[r2SCAN+rVV10] α-PbO2-type TiO2 co-doped with 1 Bi on Ti sites and 1 F on O sites in 8 formula units, lowest arrangement found, stress-free, space group P1 (remark: not checked against measurements; the α-PbO2-type cell is partly reconstructed; the α-PbO2-type cell's phonons weren't tested): average Ti–ligand bond length = 1.930 Å, CN_eff(Ti) = 5.2, average Bi–ligand bond length = 2.291 Å, CN_eff(Bi) = 6
[r2SCAN+rVV10] rutile-phase TiO2 with 1 substitutional Sn on the Ti sublattice per 8-formula-unit supercell, (101) film clamped to the lattice of SnO2, space group P1 (remark: not checked against measurements; for one orientation of the dopants): average Ti–ligand bond length = 1.951 Å, minimum first-shell bond length R_min of Ti = 1.848 Å, CN_eff(Ti) = 5.4, greatest distance of any Ti atom from its ideal site = 0.23 Å, average Sn–ligand bond length = 2.069 Å, minimum first-shell bond length R_min of Sn = 2.032 Å
[r2SCAN+rVV10] TiO2 (anatase, 8 f.u. cell, 1 Sn in place of Ti), (001) film at +2% biaxial strain, space group P2 (remark: not checked against measurements): average Ti–ligand bond length = 1.962 Å, minimum first-shell bond length R_min of Ti = 1.920 Å, CN_eff(Ti) = 6, greatest distance of any Ti atom from its ideal site = 0.09 Å, average Sn–ligand bond length = 2.046 Å, minimum first-shell bond length R_min of Sn = 2.041 Å
[r2SCAN+rVV10] rutile-phase TiO2, (101) film strained 50% of the way to the lattice of SnO2, space group P1 (remark: not checked against measurements; its symmetry isn't settled): average Ti–ligand bond length = 1.959 Å, minimum first-shell bond length R_min of Ti = 1.881 Å, CN_eff(Ti) = 5.8, greatest distance of any Ti atom from its ideal site = 0.12 Å, greatest distance of any O atom from its ideal site = 0.02 Å
[r2SCAN+rVV10] TiO2 (anatase, 16 f.u. cell, 1 Ge in place of Ti), stress-free, space group P-4m2 (remark: not checked against measurements): average Ti–ligand bond length = 1.944 Å, CN_eff(Ti) = 6, average Ge–ligand bond length = 1.897 Å, CN_eff(Ge) = 6
[r2SCAN+rVV10] anatase-structured TiO2, (112) film at +0.5% biaxial strain, space group C2/c (remark: not checked against measurements): average Ti–ligand bond length = 1.947 Å, minimum first-shell bond length R_min of Ti = 1.930 Å, CN_eff(Ti) = 6, greatest distance of any Ti atom from its ideal site = 0.01 Å, greatest distance of any O atom from its ideal site = 0.01 Å
[r2SCAN+rVV10] anatase TiO2 with 5 Hf for Ti in 8 formula units, one quasi-random cell, stress-free, space group P2 (remark: not checked against measurements): average Ti–ligand bond length = 1.966 Å, CN_eff(Ti) = 5.9, average Hf–ligand bond length = 2.064 Å, CN_eff(Hf) = 5.9
[r2SCAN+rVV10] anatase-type TiO2 containing 1 oxygen vacancy and 1 Ti-site Sr for every 16 formula units, lowest arrangement found, stress-free, space group Pm (remark: not checked against measurements): average Ti–ligand bond length = 1.928 Å, CN_eff(Ti) = 5.5, average Sr–ligand bond length = 2.407 Å, CN_eff(Sr) = 5.8
[r2SCAN+rVV10] anatase TiO2 with 2 N for O and 1 O vacancy in 16 formula units, lowest arrangement found, stress-free, space group Pm (remark: not checked against measurements): average Ti–ligand bond length = 1.937 Å, CN_eff(Ti) = 5.7
[r2SCAN+rVV10] periodic stack of TiO2 and SnO2 (101) layers sharing one rutile lattice, 1 and 1 cation planes in turn, stress-free, space group Pc (remark: not checked against measurements): average Ti–ligand bond length = 1.958 Å, minimum first-shell bond length R_min of Ti = 1.887 Å, CN_eff(Ti) = 5.7, greatest distance of any Ti atom from its ideal site = 0.12 Å, average Sn–ligand bond length = 2.054 Å, minimum first-shell bond length R_min of Sn = 2.027 Å
[r2SCAN+rVV10] anatase polymorph of TiO2 with 2 Ga and 1 W incorporated substitutionally at Ti sites for every 8 formula units, lowest arrangement found, stress-free, space group Cm (remark: not checked against measurements): average Ti–ligand bond length = 1.943 Å, CN_eff(Ti) = 5.8, average Ga–ligand bond length = 1.968 Å, CN_eff(Ga) = 5.9, average W–ligand bond length = 1.906 Å, CN_eff(W) = 5.9
[r2SCAN+rVV10] indium-doped TiO2 anatase with interstitial hydrogen (2 In in place of Ti and 2 H_int in 8 formula units), lowest arrangement found, stress-free, space group P1 (remark: not checked against measurements): average Ti–ligand bond length = 1.938 Å, CN_eff(Ti) = 5.6, average In–ligand bond length = 2.140 Å, CN_eff(In) = 5.8, average H–ligand bond length = 0.996 Å, CN_eff(H) = 1
[r2SCAN+rVV10] anatase polymorph of TiO2 with 1 Ga and 1 Ta incorporated substitutionally at Ti sites for every 8 formula units, lowest arrangement found, stress-free, space group P-42m (remark: not checked against measurements): average Ti–ligand bond length = 1.947 Å, CN_eff(Ti) = 5.9, average Ga–ligand bond length = 1.965 Å, CN_eff(Ga) = 5.9, average Ta–ligand bond length = 1.971 Å, CN_eff(Ta) = 5.9
[r2SCAN+rVV10] periodic stack of TiO2 and GeO2 (110) layers sharing one rutile lattice, 1 and 1 cation planes in turn, stress-free, space group Pmmm (remark: not checked against measurements): average Ti–ligand bond length = 1.935 Å, minimum first-shell bond length R_min of Ti = 1.914 Å, CN_eff(Ti) = 6, greatest distance of any Ti atom from its ideal site = 0.00 Å, average Ge–ligand bond length = 1.908 Å, minimum first-shell bond length R_min of Ge = 1.891 Å
[r2SCAN+rVV10] anatase TiO2 with 2 Ge for Ti in 8 formula units, one quasi-random cell, stress-free, space group C2/m (remark: not checked against measurements): average Ti–ligand bond length = 1.943 Å, CN_eff(Ti) = 6, average Ge–ligand bond length = 1.894 Å, CN_eff(Ge) = 6
[r2SCAN+rVV10] anatase TiO2 with 1 Al for Ti and 1 F for O in 16 formula units, lowest arrangement found, stress-free, space group Pm (remark: not checked against measurements): average Ti–ligand bond length = 1.941 Å, CN_eff(Ti) = 5.9, average Al–ligand bond length = 1.887 Å, CN_eff(Al) = 6
[r2SCAN+rVV10] rutile TiO2 supercell (8 formula units) with 1 Al and 1 Ta substituting for Ti atoms, lowest arrangement found, (101) film clamped to the lattice of SnO2, space group P1 (remark: not checked against measurements; for one orientation of the dopants): average Ti–ligand bond length = 1.947 Å, minimum first-shell bond length R_min of Ti = 1.779 Å, CN_eff(Ti) = 5.2, greatest distance of any Ti atom from its ideal site = 0.24 Å, average Al–ligand bond length = 1.938 Å, minimum first-shell bond length R_min of Al = 1.873 Å
[r2SCAN+rVV10] anatase polymorph of TiO2 with 2 Ga and 2 Ta incorporated substitutionally at Ti sites for every 8 formula units, lowest arrangement found, stress-free, space group C2/m (remark: not checked against measurements): average Ti–ligand bond length = 1.948 Å, CN_eff(Ti) = 5.9, average Ga–ligand bond length = 1.971 Å, CN_eff(Ga) = 5.9, average Ta–ligand bond length = 1.971 Å, CN_eff(Ta) = 5.9
[r2SCAN+rVV10] baddeleyite-type TiO2 with 6 Hf for Ti in 8 formula units, one quasi-random cell, stress-free, space group P1 (remark: not checked against measurements; the baddeleyite-type cell's phonons weren't tested): average Ti–ligand bond length = 2.020 Å, CN_eff(Ti) = 6.2, average Hf–ligand bond length = 2.116 Å, CN_eff(Hf) = 6.8
[r2SCAN+rVV10] Zr-doped brookite TiO2 (1 Zr on Ti sites per 8 f.u.), stress-free, space group P1 (remark: not checked against measurements; the brookite cell's phonons weren't tested): average Ti–ligand bond length = 1.945 Å, CN_eff(Ti) = 5.7, average Zr–ligand bond length = 2.072 Å, CN_eff(Zr) = 5.9
[r2SCAN+rVV10] rutile TiO2 with 2 La for Ti and 1 O vacancy in 8 formula units, lowest arrangement found, (001) film at -2% biaxial strain, space group P1 (remark: not checked against measurements; the rutile cell is partly reconstructed): average Ti–ligand bond length = 1.884 Å, minimum first-shell bond length R_min of Ti = 1.728 Å, CN_eff(Ti) = 4.7, greatest distance of any Ti atom from its ideal site = 0.76 Å, average La–ligand bond length = 2.419 Å, minimum first-shell bond length R_min of La = 2.311 Å
[r2SCAN+rVV10] gallium-doped TiO2 anatase with interstitial lithium (2 Ga in place of Ti and 2 Li_int in 8 formula units), lowest arrangement found, stress-free, space group P-1 (remark: not checked against measurements): average Ti–ligand bond length = 1.954 Å, CN_eff(Ti) = 6, average Ga–ligand bond length = 1.976 Å, CN_eff(Ga) = 6, average Li–ligand bond length = 1.919 Å, CN_eff(Li) = 4.1
[r2SCAN+rVV10] periodic stack of TiO2 and HfO2 (100) layers sharing one rutile lattice, 3 and 3 cation planes in turn, stress-free, space group P2 (remark: not checked against measurements): average Ti–ligand bond length = 1.941 Å, minimum first-shell bond length R_min of Ti = 1.852 Å, CN_eff(Ti) = 5.2, greatest distance of any Ti atom from its ideal site = 0.25 Å, average Hf–ligand bond length = 2.069 Å, minimum first-shell bond length R_min of Hf = 2.058 Å
[r2SCAN+rVV10] brookite TiO2 with 2 substitutional Gd_Ti and 1 V_O in 16 formula units, lowest arrangement found, stress-free, space group P1 (remark: not checked against measurements; the brookite cell is partly reconstructed; the brookite cell's phonons weren't tested): average Ti–ligand bond length = 1.922 Å, CN_eff(Ti) = 5.3, average Gd–ligand bond length = 2.267 Å, CN_eff(Gd) = 6.2